Simulation summary

formula; case; theory; remark; ¹¹⁵In C_Q [MHz]
InGaZnO4 (amorphous, low density, 5.53 g/cm³); In atom (bonded to 6 O at 2.09 to 2.52 Å), quenched structure 6, no defects; HSE06 on r2SCAN geometries; "such values missed their lab check, which had only other elements; a learned potential made the glass"; 236